crystal; case; method; harmonic average of the effective mass of holes over crystal directions [m_0]; total energy per atom referenced to zero strain [meV per atom]; average in-plane normal stress (+ tensile, − compressive) [GPa]; measured
rhombohedral germanium telluride; ε_biax = +2% in the (0001) plane; PW91; 0.245; 5.887; 1.677; GeTe (R3m): hole mass 0.3 m_e (2e+20 carriers per cm³, density-of-states)